| formula | space group | case | functional | remark | result | observed |
|---|---|---|---|---|---|---|
| zinc-blende ZnSe | - | under uniaxial strain of +1.5% in the [110] direction | GGA-PBEsol | doubtful | average high-frequency dielectric constant 7.462; zero-frequency electronic refractive index (directional average) 2.732 | unstrained ZnSe (F-43m): refractive index 2.62 (average index); unstrained ZnSe (cubic, F-43m): electronic permittivity 5.9 |
| Ga2AlN2Sb | Cm | - | PET-OMat-S (machine-learned potential) | - | lowest zone-center optical phonon frequency (negative if imaginary) 67.39 cm^-1 | - |
| w-boron nitride | P63mc, hexagonal | - | QSGW | - | theoretical energy band gap 7.3 eV | BN (phase not stated): band gap 6.4 eV (300 K, indirect) |
| Co2 Ge2 Lu1 | I4/mmm, tetragonal | under uniaxial strain of -3% in the [001] direction | r²SCAN | - | mean atomic volume 15 Å3/atom | - |